orthorhombic ordered Hf0.5Zr0.5O2 in Cmmm, Si on the Zr site, at the defect's most favorable μ limit by r2SCAN with HSE06 band edges (remark: further charges may be stable) => defect formation energy E^f for a mid-gap Fermi level 2.43 eV
cubic Sr3Ir4In4 in I-43m, (211) facet, terminated by IrIn (out of SrIrIn), with 2 Ir beneath by r2SCAN => work function 3.96 eV
monoclinic InGa2Sb3 in Cc, In-on-Ga antisite defect, Wyckoff 4a (0.5, 0.25, 1.0), at the chemical potential limit that most favors the defect by r2SCAN+rVV10 with HSE06 band edges => defect formation energy E^f for a mid-gap Fermi level 0.05 eV
tetragonal TaW in P4/nmm, (110) facet, TaW-terminated, with TaW beneath by r2SCAN => mean tensile surface stress (τ11 + τ22)/2 4.4 N/m